{"compound": "Ir2Zn2B", "space_group": "P4/mbm", "method": "DFT-r2SCAN", "DOS(E_F) (with SOC) [per eV per atom]": 0.38, "atomisation energy per atom including spin-orbit effects [eV/atom]": 4.68}
{"compound": "HfZr2Ni2Pd2As4", "space_group": "Pm", "method": "DFT-r2SCAN", "DOS(E_F) (with SOC) [per eV per atom]": 0.12}